First-principles data

## (CH3)3CNH2* on tmm-precovered Ru(0001) (2.9 tmm/nm²), 1.02 nm² cell, tmm: trimethylenemethane
rev-vdW-DF2 results
remark: this method missed its lab check on clean surfaces
E_ad (negative = bound): -0.38 eV